DFT results

compound, space group, system, method, remark, substitution energy [eV]
TiPd2, I4/mmm, "Li dopant on a Pd site, 1 in 18", DFT-LDA, doubtful: it includes the strain energy of another functional's geometry, 0.37
In3Al3P4As2, P3m1, "Si dopant on a P site (site 4 of 4), 1 in 12", PET-OMat-S (machine-learned potential), -, 1.82
Ti2Rh6B, Fm-3m, "Ta dopant on a Ti site, 1 in 8", r2SCAN+SOC, -, 0.33
TaNbO5, C2, "H dopant on an O site (site 1 of 6), 1 in 20", DFT (PBEsol), -, 4.82
Cu7Al6, R-3m, "Co substituting for Cu (12-fold site), 1 in 28", r2SCAN meta-GGA, doubtful, -0.17
NbPtS4, P-3m1, "Sb dopant on a S site (next to 3 Nb), 1 in 16", optB88-vdW, doubtful: it includes the strain energy of another functional's geometry, 2.06
PtPdSi, Pm, "Co dopant on a Pt site (site 1 of 3), 1 in 12", HSE06 hybrid DFT, -, 1.57
TiW2Mn, F-43m, "Mo dopant on a Mn site, 1 in 8", DFT (PBEsol), -, 0.12
SrHOCl, P63mc, "Br substituting for Cl, 1 in 8", SevenNet-0+D3(BJ) (machine-learned potential), -, 0.38
In7As5Sb2, Cm, "S dopant on an As site (site 1 of 5), 1 in 15", DFT-LDA, doubtful: it includes the strain energy of another functional's geometry, -0.42
Mg4RhGa, I4/mcm, "Zn substituting for Ga, 1 in 4", OFR2, doubtful: it includes the strain energy of another functional's geometry, 0.32
Sn4SbP2, R-3m, "Bi dopant on a Sn site (6-fold site), 1 in 16", r2SCAN+rVV10, doubtful: it includes the strain energy of another functional's geometry, 0.18
La6Sn2NO, Fm-3m, "C dopant on an O site, 1 in 4", DFT (PBEsol), -, 5.83
pentatantalum trisilicide, Fmmm, "Pt dopant on a Ta site (site 1 of 3), 1 in 20", SevenNet-l3i5 (machine-learned potential), -, 0.57
AgCu6In, P-6m2, "Pd substituting for Cu (site 1 of 2), 1 in 18", HSE06 hybrid DFT, doubtful: it includes the strain energy of another functional's geometry, -0.77
Rh4ZnGe2, P4/mmm, "Li dopant on a Zn site, 1 in 4", r2SCAN+rVV10, doubtful: it includes the strain energy of another functional's geometry, -0.26
rhombohedral lanthanum gallium oxide, R-3c, "Hg dopant on a Ga site, 1 in 6", r2SCAN meta-GGA, -, 6.94
Ga5AlAs2Sb4, Pmm2, "Sn dopant on a Sb site (site 4 of 4), 1 in 8", vdW-DF, doubtful: it includes the strain energy of another functional's geometry, 0.79
pyrochlore Tl2Pt2O7, -, "In dopant on a Tl site, 1 in 8", r2SCAN meta-GGA, -, -2.41
ZrRu2Sn, Fm-3m, "Al dopant on a Sn site, 1 in 8", rev-vdW-DF2, -, -1.03
BaAu2GaGe, Cmme, "Cu dopant on a Ga site, 1 in 6", PET-OMAD-S (machine-learned potential), -, 0.94
Nb2IrPdSi2, Pmc21, "As dopant on a Si site (site 1 of 2), 1 in 8", DFT-LDA, doubtful: it includes the strain energy of another functional's geometry, 1.13
W2AgCuAl8, P312, "Ta dopant on a W site (next to 9 Al and 3 Cu), 1 in 6", PET-OMat-S (machine-learned potential), -, -0.22
LiPd2, Fd-3m, "Ag dopant on a Li site, 1 in 8", DFT (PBEsol), -, 0.86
ordered Sn0.5Ge0.5Se0.5Te0.5, Cm, "P dopant on a Se site, 1 in 9", DFT (PBEsol), doubtful, 0.82
GaAl3N4, P21, "Ge substituting for Ga, 1 in 4", r2SCAN meta-GGA, -, 3.42
half-Heusler TiPtGe, -, "Se dopant on a Ti site, 1 in 8", DFT (PBEsol), -, 2.73
YV6Sn6, P6/mmm, "Ga dopant on a Sn site (6-fold site), 1 in 18", vdW-DF2, doubtful: it includes the strain energy of another functional's geometry, -0.39
Y2PtZn3, Pmm2, "In dopant on a Zn site (next to 2 Pt and 1 Zn), 1 in 24", HSE06 hybrid DFT, doubtful: it includes the strain energy of another functional's geometry, 0.09
tau-manganese aluminum, -, "Ge dopant on an Al site, 1 in 16", HSE06 hybrid DFT, doubtful, 0.43
antiperovskite tetracobalt nitride, -, "Ir dopant on a Co site (12-fold site), 1 in 32", AM05, doubtful: it includes the strain energy of another functional's geometry, 0.48
ordered In0.5Al0.5Sb, R3m, "Ge dopant on an In site, under -1% of biaxial strain in the (0001) plane ({111} on the underlying cubic axes), 1 in 7", SevenNet-0 (machine-learned potential), -, 0.43